Calculated properties

orthorhombic ordered In0.75Al0.25P0.5Sb0.5 (#38)
functional: PET-OMAD-S (machine-learned potential)
bulk modulus: 54 GPa